First-principles data

When Y<sub>8</sub>SiBi<sub>5</sub> in I-4 is calculated with r2SCAN+rVV10, the density of states at the Fermi level is 0.48 per eV per atom. When KCd<sub>2</sub>AtO<sub>6</sub> in R3 is calculated with r2SCAN shifted to the HSE06 gap, the long-wavelength index of refraction is 2.03, the high-frequency dielectric constant is 4.14, the index of refraction n for 589 nm light is 2.19, the birefringence Δn at long wavelengths is 0.022, the birefringence value (Δn) at λ = 589 nm is 0.022 and the photon energy hν at the 1 per micron onset of direct absorption is 2.52 eV. When KCd(NO<sub>2</sub>)<sub>3</sub> in R3 is calculated with r²SCAN, the average Bader charge of K is 0.92 e, the average Bader charge of Cd is 1.32 e, the average Bader charge of N is 0.49 e and the average Bader charge of O is -0.62 e. When NiIr<sub>2</sub> in I4/mmm is calculated with HSE, the calculated E<sub>gap</sub> is 0.00 eV. We ran r²SCAN on Yb<sub>2</sub>SnTaO<sub>6</sub> in C2/m and found that its Yb magnetic moment is 0.51 μB. We ran r2SCAN+rVV10 on CH<sub>8</sub>AsN<sub>3</sub>O<sub>4</sub> in P2<sub>1</sub>/c and found that its E<sub>hull</sub> is 56 meV atom⁻¹, its cohesive energy per atom is 3.99 eV/atom and its mass density is 2.18 g cm⁻³. We ran r²SCAN on CaPd<sub>2</sub>Cu<sub>3</sub> in P6/mmm and found that its Ca 3d contribution to N(E<sub>F</sub>) in states per eV per Ca atom is 0.19, its Pd 4d contribution to N(E<sub>F</sub>) in states per eV per Pd atom is 0.17 and its Cu 3d contribution to N(E<sub>F</sub>) in states per eV per Cu atom is 0.093. We ran r2SCAN+rVV10 on C<sub>10</sub>H<sub>9</sub>ClN<sub>4</sub>OS in P-1 and found that its electron DOS effective mass is 12 m₀, its electron effective density of states (Nc) at 300 K is 1.1e+21 cm^-3, its energy distance from the lowest conduction band to the next is 0.00 eV, its effective mass of a hole (m*<sub>h</sub>) is 15 m₀, its density of states effective mass of holes is 9.8 m₀ and its 300 K effective density of valence-band states N<sub>V</sub> is 7.7e+20 cm^-3. We ran r²SCAN on Sr2RuNbO6 in I4/m and found that its Ru 4d orbital occupancy per atom is 6.2, its ruthenium 4d band centre (filled states only, Fermi level at zero) is -3.16 eV, its Nb 4d orbital occupancy per atom is 2.7, its niobium 4d band centre (filled states only, Fermi level at zero) is -5.89 eV, its O 2p orbital occupancy per atom is 5.0 and its oxygen 2p band centre (filled states only, Fermi level at zero) is -4.81 eV. We ran r²SCAN on DyMnGe in Pnma and found that its Dy 5d orbital occupancy per atom is 2.3, its dysprosium 5d band centre (filled states only, Fermi level at zero) is -2.25 eV, its Mn 3d orbital occupancy per atom is 5.5, its manganese 3d band centre (filled states only, Fermi level at zero) is -3.17 eV, its Ge 4s orbital occupancy per atom is 1.4 and its germanium 4s band centre (filled states only, Fermi level at zero) is -9.00 eV. When Mn2ZrF8 in C2/m is calculated with r2SCAN+U, the abs(C<sub>Q</sub>) for Zr is 30.4 MHz and the highest-frequency Zr NQR line is 8.99 MHz. We ran r²SCAN on Ag<sub>3</sub>TeSe in R32 (remark: metallic, and in good metals electrons carry most of the heat) and found that its ratio of bulk to shear moduli (K/G) is 3.30, its longitudinal sound velocity v<sub>L</sub> is 3.12 km s⁻¹, its shear sound velocity is 1.45 km s⁻¹, its average sound speed v<sub>avg</sub> is 1.63 km s⁻¹, its Debye temp. is 169 K and its minimum lattice thermal conductivity is 0.41 W m⁻¹ K⁻¹. We ran r²SCAN on Hf<sub>2</sub>RuGa<sub>3</sub> in P6<sub>3</sub>/mmc and found that its elastic modulus c<sub>11</sub> is 252 GPa, its elastic modulus c<sub>12</sub> is 104 GPa, its elastic modulus c<sub>13</sub> is 110 GPa, its elastic modulus c<sub>33</sub> is 298 GPa and its elastic modulus c<sub>44</sub> is 115 GPa. We ran r²SCAN on MgIn<sub>2</sub>Sn in P4/mmm and found that its abs(C<sub>Q</sub>) for In is 43.8 MHz, its highest-frequency In NQR line is 7.28 MHz, its Sn-site V<sub>zz</sub> is 11.7 ×10²¹ V/m² and its electric field gradient asymmetry η at the tin nucleus is 0.00. We ran r²SCAN on Ta<sub>4</sub>WRu<sub>3</sub> in I4/mmm and found that its density of states at the Fermi energy including spin-orbit interaction is 0.69 per eV per atom and its atomization energy per atom with SOC is 7.35 eV/atom. When K2UTeO7 in P21/c is calculated with r²SCAN, the shortest U–O distance is 1.85 angstrom, the shortest Te–O distance is 1.89 angstrom and the shortest K–O distance is 2.64 angstrom. When Tl3MnCr2S6 in C2/m is calculated with r²SCAN, the abs(C<sub>Q</sub>) for Cr is 3.11 MHz and the highest-frequency Cr NQR line is 1.56 MHz. We ran r²SCAN on Hf2Ir5Sn in Pbam and found that its formation energy is -0.83 eV/atom. We ran r2SCAN+rVV10 shifted to the HSE06 gap on CsCaYBr<sub>6</sub> in P-31c and found that its long-wavelength index of refraction is 1.69, its high-frequency dielectric constant is 2.86, its index of refraction n for 589 nm light is 1.72, its birefringence Δn at long wavelengths is 0.003, its birefringence value (Δn) at λ = 589 nm is 0.003 and its Abbe value is 33. When Pb<sub>3</sub>Se<sub>2</sub>S in Immm is calculated with r2SCAN+rVV10, the mean energy of the filled sulfur 3p states measured from the valence band edge is -2.71 eV. When YBiO<sub>3</sub> in R3c is calculated with r2SCAN shifted to the HSE06 gap+SOC, the long-wavelength index of refraction is 2.21, the high-frequency dielectric constant is 4.90, the index of refraction n for 589 nm light is 2.30, the birefringence Δn at long wavelengths is 0.036, the birefringence value (Δn) at λ = 589 nm is 0.049 and the Abbe value is 18. When La<sub>2</sub>BiO<sub>5</sub> in C2 is calculated with r²SCAN, the elastic modulus c<sub>44</sub> is 24.2 GPa, the elastic modulus c<sub>55</sub> is 42.0 GPa, the elastic modulus c<sub>66</sub> is 27.4 GPa, the elastic modulus c<sub>15</sub> is -4.2 GPa, the elastic modulus c<sub>25</sub> is -2.1 GPa and the elastic modulus c<sub>35</sub> is -10.5 GPa. When Sc<sub>5</sub>VRu<sub>6</sub> in Cmmm is calculated with r²SCAN, the shortest V–Ru distance is 2.63 angstrom and the shortest Sc–Ru distance is 2.68 angstrom. We ran r²SCAN on LaCu11Al in C2/m and found that its La 5d contribution to N(E<sub>F</sub>) in states per eV per La atom is 0.78, its La 4f contribution to N(E<sub>F</sub>) in states per eV per La atom is 0.067, its Cu 3d contribution to N(E<sub>F</sub>) in states per eV per Cu atom is 0.094 and its Al 3p contribution to N(E<sub>F</sub>) in states per eV per Al atom is 0.52. When Mg<sub>2</sub>PtZn in I-4m2 is calculated with r²SCAN, the plasma energy is 6.36 eV, the √⟨v_F²⟩ is 10.1 ×10⁵ m/s, the λ × ρ<sub>0</sub> is 12.6 ×10⁻¹⁶ Ω m², the minimum plasma frequency is 5.36 eV, the largest principal plasma frequency is 6.81 eV and the ρλ product along the best axis is 11.6 ×10⁻¹⁶ Ω m². We ran HSE on ZnFeSiO<sub>4</sub> in Cmcm and found that its calculated E<sub>gap</sub> is 2.44 eV. We ran r²SCAN on ScTaPt<sub>6</sub> in P4/mmm and found that its average Bader volume per Sc atom is 9.3 Å3, its average Bader volume per Ta atom is 11.6 Å3 and its average Bader volume per Pt atom is 17.5 Å3. We ran r2SCAN+rVV10 on RbAgHfTe<sub>3</sub> in P2<sub>1</sub>/m and found that its elastic modulus c<sub>11</sub> is 29.0 GPa, its elastic modulus c<sub>12</sub> is 13.7 GPa, its elastic modulus c<sub>13</sub> is 25.7 GPa, its elastic modulus c<sub>22</sub> is 66.7 GPa, its elastic modulus c<sub>23</sub> is 22.1 GPa and its elastic modulus c<sub>33</sub> is 49.7 GPa. When ordered Ta<sub>0.5</sub>Nb<sub>2.5</sub>Ru in I4/mmm is calculated with r²SCAN, the reflectance at 450 nm is 63 %, the reflectance at 550 nm is 71 %, the reflectance at 633 nm is 70 % and the reflectance at 650 nm is 69 %. When ordered Hg<sub>0.5</sub>Zn<sub>0.5</sub>Se in Pnma is calculated with r2SCAN+rVV10, the shortest Zn–Se distance is 2.37 angstrom and the shortest Hg–Se distance is 2.57 angstrom. When Ca4RhN in C2/c is calculated with r²SCAN, the average Bader volume per Ca atom is 17.1 Å3, the average Bader volume per Rh atom is 53.3 Å3 and the average Bader volume per N atom is 23.6 Å3. When ordered Hf<sub>0.5</sub>Ti<sub>0.5</sub>Au in P4mm is calculated with r²SCAN, the magnetic moment per atom is 0.00 Bohr magnetons per atom.